Formula	Symmetry	Functional	Result
Au4 In1 Mg5	P4/mmm	r2SCAN meta-GGA	bulk modulus B_0 74 GPa
Ti2ZnGe3	Amm2	r2SCAN meta-GGA	ε_2 at 0.5 eV excluding the intraband (Drude) term 54; ε_2 at 0.75 eV excluding the intraband (Drude) term 30; ε_2 at 1 eV excluding the intraband (Drude) term 25; ε_2 at 1.25 eV excluding the intraband (Drude) term 24; ε_2 at 1.5 eV excluding the intraband (Drude) term 24; ε_2 at 2 eV excluding the intraband (Drude) term 24
Al1 Ge1 Zr4	P4/mcc	r2SCAN meta-GGA	ε_2 at 3 eV excluding the intraband (Drude) term 11; ε_2 at 5 eV excluding the intraband (Drude) term 8.9
Te4 Y3	I4/mmm	r2SCAN+rVV10	ratio of absorption cross-section to particle volume for a small sphere suspended in water at wavelengths of 400 to 700 nm 8.8 μm²/μm³; ratio of absorption cross-section to particle volume for a small sphere suspended in water at wavelengths of 700 to 1350 nm 9.8 μm²/μm³
Nb4 Pd1 Se8	P6_3/mmc	r2SCAN meta-GGA	mean atoms-in-molecules (AIM) charge on Pd 0.25 e; mean atoms-in-molecules (AIM) charge on Nb 1.44 e; mean atoms-in-molecules (AIM) charge on Se -0.75 e
Ca2PdH6	I4/mmm	r2SCAN meta-GGA	DOS at the Fermi level 0.067 per eV per atom
γ-CuTi-type ZrAg	-	r2SCAN meta-GGA	real part of the dielectric constant at a wavelength of 633 nm -4.5; imaginary part of the dielectric function at 633 nm 27
Ge1 Li1 Os1 V1	F-43m	HSE06 hybrid DFT	calculated bandgap 0.8 eV
La2 Sb5	P2_1/m	r2SCAN+rVV10	average Bader volume of La 23.4 Å³; average Bader volume of Sb 35.5 Å³
Ga1 Mn1 Rh2	P4/mmm	r2SCAN meta-GGA	n(Ga 4p) per atom summed over filled states 2.2; DOS-weighted average of E − E_F over occupied Ga 4p states -4.02 eV
O12 Sr4 Ta1 Ti3	Im-3m	r2SCAN+U	ratio of absorption cross-section to particle volume for a small sphere suspended in water at wavelengths of 400 to 700 nm 0.43 μm²/μm³; ratio of absorption cross-section to particle volume for a small sphere suspended in water at wavelengths of 700 to 1350 nm 4.2 μm²/μm³
C9H15F3O3	P6_3	r2SCAN+rVV10	C–H nearest-neighbor distance 1.09 Å; C–F nearest-neighbor distance 1.41 Å; C–O nearest-neighbor distance 1.41 Å
Pd2InSe3	P-3m1	r2SCAN meta-GGA	reflectivity at 450 nm 58 %; reflectivity at 550 nm 53 %; reflectivity at 633 nm 52 %; reflectivity at 650 nm 52 %
In1 Rh2 Sb1 Ta2	I-42d	r2SCAN shifted to the HSE06 gap	static refractive index n(0) 4.17; electronic part of the relative permittivity (ε_el) 17.4; refractive index at 589 nm 5.59; Δn(λ → ∞) 0.008; Δn(589 nm) 0.095; direct absorption onset at α = 1 μm⁻¹ 1.60 eV
In4 Rh2 Ru1	I4/mmm	r2SCAN meta-GGA	n(Ru 4d) per atom summed over filled states 7.6; DOS-weighted average of E − E_F over occupied Ru 4d states -2.06 eV; n(Rh 4d) per atom summed over filled states 8.5; DOS-weighted average of E − E_F over occupied Rh 4d states -2.41 eV; n(In 5s) per atom summed over filled states 1.0; DOS-weighted average of E − E_F over occupied In 5s states -6.54 eV
Cu1 Pt2 Sr2	Immm	r2SCAN meta-GGA	Cu quadrupolar coupling constant C_Q (absolute value) 30.9 MHz; highest NQR transition frequency for Cu 16.8 MHz